Calculations on Li₂Ca₄PNSe₂ (I4/mmm) with MACE-MPA-0 (machine-learned potential) yield a maximum phonon frequency at Γ (simulation cell) of 640.1 cm^-1. With optPBE-vdW, we obtain for cubic cadmium peroxide a maximum phonon frequency at Γ (simulation cell) of 805.7 cm^-1. With PBEsol, we obtain for CsK₂H₂F (Immm) a maximum phonon frequency at Γ (simulation cell) of 800.0 cm^-1. Calculations on Cd₃HgSn₄Se₄ (P3m1) with MACE-MPA-0 (machine-learned potential) yield a maximum phonon frequency at Γ (simulation cell) of 140.7 cm^-1. With Stillinger-Weber (force field), we obtain for Zn₂SSe (Cm) a maximum phonon frequency at Γ (simulation cell) of 443.8 cm^-1. Calculations on tin(IV) oxide (P6₃22) with HSE06 yield a maximum phonon frequency at Γ (simulation cell) of 970.6 cm^-1. With MACE-MPA-0 (machine-learned potential), we obtain for Ta₃W₃Li₄ (Amm2) (remark: doubtful: it relaxed to a cell whose proportions differ from the given one's by over 8%) a maximum phonon frequency at Γ (simulation cell) of 357.6 cm^-1. Calculations on BaSrMnWO₆ (F4̄3m) with MACE-MPA-0 (machine-learned potential) yield a maximum phonon frequency at Γ (simulation cell) of 792.6 cm^-1. With r²SCAN, we obtain for AgAuZnGeSe₄ (I4̄) a maximum phonon frequency at Γ (simulation cell) of 253.9 cm^-1. With HSE06, we obtain for Sr₄Sc₄InGa₃ (I4mm) a maximum phonon frequency at Γ (simulation cell) of 247.9 cm^-1 and a ΔH_mix relative to SrScIn (P4/nmm) and SrScGa (P4/nmm) of 4.855 meV/atom. Calculations on K₂ThI₂Br₄ (C2/m) with r²SCAN+D3(BJ) yield a maximum phonon frequency at Γ (simulation cell) of 177.2 cm^-1. With PET-OMat-S (machine-learned potential), we obtain for manganese diphosphide (P6/mmm) (remark: not the ground state; doubtful: it relaxed to a cell whose proportions differ from the given one's by over 8%) a maximum phonon frequency at Γ (simulation cell) of 285.8 cm^-1. With HSE06, we obtain for RbCdIrBrCl₅ (P1) a maximum phonon frequency at Γ (simulation cell) of 322.5 cm^-1 and a ΔH_mix relative to RbCdIrCl₆ (P312) and RbCdIrBr₆ (P312) of -0.002 meV/atom. Calculations on LiCd2InTeSe3 (Cm) with HSE06 yield a maximum phonon frequency at Γ (simulation cell) of 319.2 cm^-1 and a ΔH_mix relative to LiCd₂InTe₄ (I4̄2m) and LiCd₂InSe₄ (I4̄2m) of 7.611 meV/atom. With PBEsol, we obtain for Al3Pb (Pm-3m) a maximum phonon frequency at Γ (simulation cell) of 206.7 cm^-1. With r²SCAN, we obtain for TiSnO₄ (I4₁md) a maximum phonon frequency at Γ (simulation cell) of 780.4 cm^-1 and a ΔH_mix relative to SnO₂ (P42/mnm) and TiO₂ (P42/mnm) of 41.75 meV/atom. Calculations on strontium disulfide (C2/c) with r²SCAN yield a maximum phonon frequency at Γ (simulation cell) of 461.7 cm^-1. With r²SCAN, we obtain for zinc diphosphide (Pna2₁) a maximum phonon frequency at Γ (simulation cell) of 474.2 cm^-1. With MACE-MPA-0 (machine-learned potential), we obtain for NbVF₆ (I4/mmm) ((001)-plane biaxial strain: +4.5%, cell clamped out of plane) a maximum phonon frequency at Γ (simulation cell) of 490.8 cm^-1, an E_strain of 38.60 meV/atom and a mean biaxial stress (tension positive) of 6.748 GPa. With r²SCAN, we obtain for SrSbAs₂ (C2/m) a maximum phonon frequency at Γ (simulation cell) of 235.2 cm^-1 and a ΔH_mix relative to SrSb₃ (C2/m) and SrAs₃ (C2/m) of 11.75 meV/atom. With HSE06, we obtain for GeTe2 (I4/mcm) a maximum phonon frequency at Γ (simulation cell) of 180.0 cm^-1. With PET-OMAD-S (machine-learned potential), we obtain for HfPt₂Au (I4/mmm) a maximum phonon frequency at Γ (simulation cell) of 164.9 cm^-1. Calculations on CdZnAl₃InO₈ (Cm) with Hartree-Fock yield a maximum phonon frequency at Γ (simulation cell) of 851.0 cm^-1 and a ΔH_mix relative to CdZnIn₄O₈ (R3m) and CdZnAl₄O₈ (R3m) of 63.10 meV/atom. Calculations on indium tribromide (C2/m) with r²SCAN+D3(BJ) yield a maximum phonon frequency at Γ (simulation cell) of 205.4 cm^-1.